Computed values

| compound | case | theory | remark | segregation energy at the most stable site, relative to the most stable site in bulk Mo (negative = bound) [eV] |
|---|---|---|---|---|
| O at the grain boundary of a Σ3 (110) twist bicrystal of bcc Mo | 1.19 solutes per nm² of boundary | r2SCAN | this method missed its lab check | -1.50 |